Computed values

## tetragonal thallium gallium telluride (TlGaTe$_2$) (space group I4/mcm)
r2SCAN+rVV10 results
electron effective mass m*: 0.19 m_0

## cubic TaFe$_4$Al intermetallic (space group F$\bar{4}$3m)
r²SCAN results
imaginary part of the interband dielectric function at 0.5 eV: 63
imaginary part of the interband dielectric function at 0.75 eV: 56
imaginary part of the interband dielectric function at 1 eV: 42
imaginary part of the interband dielectric function at 1.25 eV: 36
imaginary part of the interband dielectric function at 1.5 eV: 34
imaginary part of the interband dielectric function at 2 eV: 22

## trigonal lanthanum palladium platinum boride (La$_3$Pd$_9$PtB$_2$) (space group P$\bar{3}$m1)
r²SCAN results
imaginary part of the interband dielectric function at 3 eV: 12
imaginary part of the interband dielectric function at 5 eV: 8.4

## tetragonal nickel rhodium platinum germanide (Ni$_2$RhPtGe$_2$) (space group P4mm)
r²SCAN results
remark: metallic, and in good metals electrons carry most of the heat
Wiedemann–Franz estimate of κ$_e$ at T = 300 K: 31 W m⁻¹ K⁻¹
ratio of bulk to shear moduli (K/G): 3.42
P-wave velocity V$_P$: 4.97 km/s
transverse wave speed c$_T$: 2.28 km/s
average sound velocity: 2.57 km/s
Debye temperature: 323 K
minimum lattice thermal conductivity κ$_{min}$: 0.95 W m⁻¹ K⁻¹

## rhombohedral Sc$_3$Ru$_4$Sn intermetallic (space group R$\bar{3}$m)
r²SCAN results
unscreened Drude plasma energy: 4.07 eV
lowest plasmon energy ħω_pl: 12.96 eV
solar absorptance of an opaque sample: 44 %
VLT (10 nm film): 30 %
width of the hyperbolic region: 0.00 eV
interband ε$_2$ averaged over 800–2500 nm: 39

## tetragonal silver telluride (Ag$_8$Te) (space group I4/mmm)
r²SCAN results
shear modulus of elasticity: 22.1 GPa
Young's modulus: 61.2 GPa
Poisson ratio: 0.38
crystal density: 9.84 g cm⁻³
bulk modulus under hydrostatic loading: 88.6 GPa
universal anisotropy: 0.53

## cubic cobalt tin antimonide (CoSnSb) (space group F$\bar{4}$3m)
r²SCAN results
bulk elastic modulus: 105 GPa

## TaIr3Al2 (space group P4/mmm)
r²SCAN results
elastic tensor component C$_{11}$: 489 GPa
elastic tensor component C$_{12}$: 144 GPa
elastic tensor component C$_{13}$: 182 GPa
elastic tensor component C$_{33}$: 435 GPa
elastic tensor component C$_{44}$: 161 GPa
elastic tensor component C$_{66}$: 126 GPa

## Dy2GeO5 (space group C2/c)
r²SCAN results
EFG tensor eigenvalue V$_{zz}$ for Ge: 4.22 ×10²¹ V/m²
Ge-site field-gradient asymmetry parameter: 0.97
Ge NQCC (absolute value): 20.0 MHz
position of the highest-frequency peak in the germanium NQR spectrum: 3.07 MHz

## Ti2MoAu (space group P4/mmm)
r²SCAN results
imaginary part of the interband dielectric function at 3 eV: 20
imaginary part of the interband dielectric function at 5 eV: 10

## monoclinic sodium gallium tungsten oxide (NaGaWO$_5$) (space group C2/c)
r2SCAN shifted to the HSE06 gap results
energy at which direct absorption first reaches 1 per micrometre: 4.32 eV
calculated onset–gap separation (E$_{onset}$ − E$_{gap}$): 0.43 eV
energy at which direct absorption first reaches 10 per micrometre: 4.74 eV
absorption coefficient at 589 nm from direct transitions: 0.00 per μm
ideal solar cell efficiency for a 0.5 μm thick absorber with direct absorption only: 0.0 %

## orthorhombic HfAu$_4$ intermetallic (space group Pnma)
r²SCAN results
DOS at E$_F$ with SOC: 0.29 per eV per atom

## cubic Ru$_2$Sb$_2$O$_7$ (space group Fd$\bar{3}$m)
r²SCAN results
nearest-neighbour Ru–O distance: 1.98 Å
nearest-neighbour Sb–O distance: 2.18 Å

## monoclinic lanthanum iron carbide (La$_3$Fe$_2$C$_6$) (space group P2$_1$/m)
r²SCAN results
elastic tensor component C$_{46}$: -7.3 GPa

## FrSbBrF3 (space group P-1)
r²SCAN results
EFG tensor eigenvalue V$_{zz}$ for Fr: -2.62 ×10²¹ V/m²
Fr-site field-gradient asymmetry parameter: 0.36
EFG tensor eigenvalue V$_{zz}$ for Sb: -31.8 ×10²¹ V/m²
Sb-site field-gradient asymmetry parameter: 0.17
Sb NQCC (absolute value): 417 MHz
position of the highest-frequency peak in the antimony NQR spectrum: 124 MHz

## LaY2ScBi4 (space group P2/m)
r2SCAN+rVV10 results
elastic tensor component C$_{46}$: 18.2 GPa

## orthorhombic Cu$_2$ZnGeTe$_2$S$_2$ (space group Fmm2)
HSE06 results
calculated smallest valence-to-conduction band separation at the same k-point: 0.45 eV
calculated E$_{gap}$ with SO coupling: 0.41 eV
calculated E$_g$^dir (with SOC): 0.47 eV

## triclinic rubidium strontium plutonium bromide (Rb$_2$SrPuBr$_8$) (space group P$\bar{1}$)
r2SCAN+U results
formation energy from the elements: -1.93 eV/atom

## C12H18CuN4O4 (space group P21)
r2SCAN+rVV10 shifted to the HSE06 gap results
energy at which direct absorption first reaches 1 per micrometre: 3.41 eV
calculated onset–gap separation (E$_{onset}$ − E$_{gap}$): 0.05 eV
energy at which direct absorption first reaches 10 per micrometre: 4.50 eV
absorption coefficient at 589 nm from direct transitions: 0.00 per μm
ideal solar cell efficiency for a 0.5 μm thick absorber with direct absorption only: 0.7 %

## monoclinic vanadium technetium selenide (VTcSe$_4$) (space group Cm)
r2SCAN+rVV10 results
worst-axis resistivity scaling figure of merit ρ$_0$ × λ: 211 ×10⁻¹⁶ Ω m²

## orthorhombic Ni$_2$Rh intermetallic (space group Immm)
r²SCAN results
logarithmic volume derivative of the magnetic moment: 0.87
bulk modulus under hydrostatic loading: 226 GPa

## Cu2Li2S4U (space group C2/m, no. 12)
r²SCAN results
3d-projected electron count per Cu site in the occupied bands: 9.7
barycentre of the filled part of the Cu 3d band referenced to the valence band edge E$_v$: -2.83 eV
6d-projected electron count per U site in the occupied bands: 2.5
5f-projected electron count per U site in the occupied bands: 2.9
barycentre of the filled part of the U 5f band referenced to the valence band edge E$_v$: -1.09 eV
3p-projected electron count per S site in the occupied bands: 4.8

## CuTeSe (space group P213)
r²SCAN results
cell volume per atom: 21.8 Å³/atom

## hexagonal La$_2$Pd$_3$Zn$_6$ intermetallic (space group P$\bar{6}$2m)
r²SCAN results
La 5d partial density of states at the Fermi level per eV per La atom: 0.91
La 4f partial density of states at the Fermi level per eV per La atom: 0.13
Pd 4d partial density of states at the Fermi level per eV per Pd atom: 0.15
Zn 3d partial density of states at the Fermi level per eV per Zn atom: 0.007